Computed values

- FePt2Ni (space group P4/mmm), (110) surface, 5.8 Å film: MACE-MPA-0 (machine-learned potential) surface energy 2.05 J/m²